{"formula": "intragranular diffusion of S in bulk Cu", "xc": "r²SCAN", "remark": "this method missed its lab check", "energy of substitutional S above the most favourable S configuration there [eV]": 0.00, "E(S_Cu + V_Cu pair) − E(most stable S state there) [eV]": 0.73}
{"formula": "diffusion of S along the Σ11 (113)[1-10] symmetric tilt GB in fcc Rh", "xc": "GGA-PBEsol", "remark": "the same calculation in r2SCAN missed its lab check", "energy of substitutional S above the most favourable S configuration there [eV]": 0.02, "E(S_Rh + V_Rh pair) − E(most stable S state there) [eV]": 0.98, "relative stability of the S interstitial/interstitialcy (energy above the lowest-energy S state there) [eV]": 0.00}